DFT results

- rhombohedral CuF₆Pd in No. 148: DFT-PBEsol average DOS within approximately ±0.4 eV of the Fermi level 0.356 states/eV per atom, spin polarisation near the Fermi level -87.26 %, largest single-site spin moment (m_max) 0.731 μB